First-principles data

α-Al2O3 (R-3c, no. 167), Si on the Al site next to La on the Al site (Si_Al–La_Al), charge -1
functional: r2SCAN
remark: such values missed their lab check
ΔEB(O 1s) w.r.t. perfect bulk (initial-state approx., 1 atom, 4.2 Å from defect center): -0.81 eV

HfZrO4 (Pc, no. 7), La on the Zr site next to La on the Hf site (La_Zr–La_Hf), polar orthorhombic phase, Hf and Zr in alternate (001) planes, charge 0
functional: r2SCAN
remark: such values missed their lab check
ΔEB(O 1s) w.r.t. perfect bulk (initial-state approx., 1 atom, 1.6 Å from defect center): -0.40 eV
ΔEB(O 1s) w.r.t. perfect bulk (initial-state approx., 1 atom, 1.7 Å from defect center): -0.43 eV
ΔEB(O 1s) w.r.t. perfect bulk (initial-state approx., 1 atom, 2.5 Å from defect center): -0.28 eV
ΔEB(O 1s) w.r.t. perfect bulk (initial-state approx., 1 atom, 2.9 Å from defect center): -0.24 eV
initial-state O 1s BE shift vs. the perfect crystal (avg. of 2 atoms, 3.0 Å from defect center): -0.32 eV
ΔEB(O 1s) w.r.t. perfect bulk (initial-state approx., 1 atom, 3.1 Å from defect center): -0.11 eV